DFT results

clean (0001) facet of Ru, reaction [C5H8N]* + Hf(NMe2)4 → NMe2* + [C5H8N]Hf(NMe2)3* (Hf(NMe2)4 = tetrakis(dimethylamido)hafnium) at a full inhibitor layer of pentanenitrile (bound by BuCN → C5H8N* + ½ H2; 2.5 per nm²), 1.57 nm² cell, gas at 10 Pa by transition-state theory on optB88-vdW//r2SCAN+rVV10 (remark: not checked against measurements; a structure isn't fully relaxed; from a constrained structure, not a true saddle; with estimated vibrations) -> log10 of the first-order rate constant for reaction of the adsorbed species, in s⁻¹, at 250 °C -11.0
amorphous SiO$_2$ surface bearing 4.1 OH groups per nm², reaction O-[C10H23Si]* + Ru(EtCp)2 → O-Ru(EtCp)* + [C10H23Si]EtCp (Ru(EtCp)2 = bis(ethylcyclopentadienyl)ruthenium) at a full inhibitor layer of (dimethylamino)dimethyl(octyl)silane (bound by SiMe2(nOct)(NMe2) + H* → SiC10H23* + C2H7N; 2.8 per nm²), less one molecule per cell,, 1.45 nm² cell, gas at 10 Pa by transition-state theory on ωB97M-V//r2SCAN+rVV10 (remark: not checked against measurements; from a constrained structure, not a true saddle; one patch of a glass that a learned potential made; the reference layer relaxed to a lower form; the slab has a lower form; with estimated vibrations) -> log10 of the first-order rate constant for reaction of the adsorbed species, in s⁻¹, at 250 °C -43.7
amorphous HfO$_2$ surface bearing 6.7 OH groups per nm², reaction [C2H3O2]* + HfCpCl3 → Cl* + [C2H3O2]Hf(C5H5)Cl2* (HfCpCl3 = trichloro(cyclopentadienyl)hafnium) at a full inhibitor layer of acetic acid (bound by AcOH + OH* → C2H3O2* + H2O; 6.7 per nm²), less one molecule per cell,, 1.19 nm² cell, gas at 10 Pa by transition-state theory on optB88-vdW//r2SCAN+rVV10 (remark: not checked against measurements; an unconfirmed saddle; one patch of a glass that a learned potential made; other bonds change too; with estimated vibrations) -> log10 of the first-order rate constant for reaction of the adsorbed species, in s⁻¹, at 250 °C 0.8
bare Cu(111), reaction [CH3O3S]* + Hf(NMe2)4 → NMe2* + [CH3O3S]Hf(NMe2)3* (Hf(NMe2)4 = tetrakis(dimethylamido)hafnium) at a full inhibitor layer of methanesulfonic acid (bound by MeSO3H → CH3SO3* + ½ H2; 5.4 per nm²), 1.48 nm² cell, gas at 10 Pa by transition-state theory on rev-vdW-DF2//r2SCAN+rVV10 (remark: not checked against measurements; a lower path may exist; an inhibitor lifts off the surface, over an unknown barrier; from a constrained structure, not a true saddle; includes a rearrangement of the surface; other bonds change too; the reference layer relaxed to a lower form; the top may be a constrained point on the way into the layer; with estimated vibrations) -> log10 of the first-order rate constant for reaction of the adsorbed species, in s⁻¹, at 250 °C 2.2